Calculated properties

Within RPBE on r2SCAN+rVV10 geometries, a shorted parallel-plate capacitor made of (0001)-oriented WZ Al₀.₆₇Sc₀.₃₃N and (111)-oriented, titanium-terminated TiN electrodes (film 8 cation planes thick, ordered alloy, zigzag chains of the rarer cation, NaCl-structure TiN coherently strained to the film, abrupt single-domain model, Ta-substituted first metal plane of the top electrode, P away from the top interface) (remark: the same calculation in HSE06 missed its lab check; the electrode is strained by up to 5.6%; an electrode reconstructed) is found to have an electron barrier (interface that the polarization points away from) of 0.60 eV, an electron barrier (interface that the polarization points toward) of 1.56 eV, a hole barrier (interface that the polarization points away from) of 2.44 eV and a hole barrier (interface that the polarization points toward) of 1.49 eV.
the reaction cyclo[C(CH2CH3)CH2CH2CH2CH2]* → cyclo[C(CH2CH3)CH2CH2CH2CH]* + H* on Al/Ru-terminated RuAl(110) was studied in r2SCAN+rVV10//rev-vdW-DF2 (remark: not checked against measurements; the slab's lower magnetic state isn't used), where its reaction energy (each species adsorbed separately) equals -0.76 eV.